DFT results

1. Al(N(CH3)2)2(acac) adsorbed on Al/Cu-terminated η2-CuAl(001) (axes b < c < a), acac: acetylacetonate: detailed balance with unit sticking on r2SCAN+rVV10//rev-vdW-DF2 (remark: the same calculation in rev-vdW-DF2 missed its lab check on binding energies) log10 of the desorption rate constant in s⁻¹ at 200 °C -13.7, log10 of the desorption rate constant in s⁻¹ at 300 °C -7.5, log10 of the desorption rate constant in s⁻¹ at 400 °C -3.2
2. Al(CH3CH(CH2)CH3)Cl2 on the Al/Ru-terminated RuAl(110) surface: detailed balance with unit sticking on RPBE//rev-vdW-DF2 (remark: the same calculation in rev-vdW-DF2 missed its lab check on binding energies) log10 of the desorption rate constant in s⁻¹ at 200 °C 8.5, log10 of the desorption rate constant in s⁻¹ at 300 °C 10.2, log10 of the desorption rate constant in s⁻¹ at 400 °C 11.4
3. TiCpCl3 adsorbed on Si/Ti-terminated Ti5Si3(0001): detailed balance with unit sticking on RPBE//rev-vdW-DF2 (remark: the same calculation in rev-vdW-DF2 missed its lab check on binding energies; the program warned about an electronic state) log10 of the desorption rate constant in s⁻¹ at 200 °C 8.1, log10 of the desorption rate constant in s⁻¹ at 300 °C 9.9, log10 of the desorption rate constant in s⁻¹ at 400 °C 11.0
4. CH3CHNCH3 adsorbed on the (010) surface of NiSi with mixed Ni/Si termination (lattice parameters b < a < c): detailed balance with unit sticking on RPBE//rev-vdW-DF2 (remark: the same calculation in rev-vdW-DF2 missed its lab check on binding energies) log10 of the desorption rate constant in s⁻¹ at 200 °C 8.1, log10 of the desorption rate constant in s⁻¹ at 300 °C 9.9, log10 of the desorption rate constant in s⁻¹ at 400 °C 11.1